DFT results

| Compound | Case | Method | Remark | Energy of solution of Nb from monoclinic NbON, releasing monoclinic HfO2 [eV per Nb] |
|---|---|---|---|---|
| isolated slab with 6 metal-atom layers built from bulk ferroelectric Pca21 HfO2 in the (100) orientation | Ps ∥ c, clean 1×2 surface supercell, 1 Nb_Hf and 1 N_O per 51 Å² cell, placed in cation layer 2 | one-shot HSE06 on r²SCAN+rVV10 orbitals and geometries | not checked against measurements; the doped film is only metastable | 0.333 |